Calculated properties

Ca-Ag-Zn compound Ca3Ag8Zn (R3m, #160) by r2SCAN meta-GGA => avg. Bader vol. (Ca) 14.9 Å^3, avg. Bader vol. (Ag) 23.1 Å^3, avg. Bader vol. (Zn) 22.2 Å^3